HSE06@PBE run on Ge2SiN4 (space group #6), -1% uniaxial strain along [010] finished: calculated smallest valence-to-conduction band gap at the same k-point = 4.748 eV